Simulation summary

compound & space group & case & method & remark & effective mass of electrons [m_e] \\
\hline
SnSi5Ge6 & C222, No. 21 & - & LDA & - & 0.27 \\
LiH4PCO3 & P21/c & +2.4% uniaxial strain along [010] & HSE06+D3(BJ) & - & 0.63 \\
GeSb2Te4 & - & nanosheet & LDA & - & 0.09 \\
Ca2Ti2SnO8 & C2/m, No. 12 & under uniaxial strain of +3% in the [001] direction, other dimensions fixed & PBEsol & doubtful & 2.08 \\
CuPO3 & P4_2/mnm, No. 136 & - & HLE16 & - & 0.66 \\
As2SeOBr2 & Pm & - & rev-vdW-DF2 & - & 0.43 \\
Sn5SiN8 & R-3m, No. 166 & - & AK13 & - & 0.15 \\
MgMnO2 & P2_1/m, No. 11 & - & PBEsol & doubtful & 1.81 \\
SrSn2Te3 & P-3m1, No. 164 & - & LDA & - & 0.16 \\
ScGaNb2O8 & P-1, No. 2 & - & PBEsol & doubtful & 1.81 \\
Sb4S2TeSeCl4 & Cm, No. 8 & - & rev-vdW-DF2 & doubtful: it relaxed to a cell whose proportions differ from the given one's by over 8% & 0.63 \\
Hf3ZrS2Se6 & P3m1, No. 156 & - & SOGGA11 & - & 0.62 \\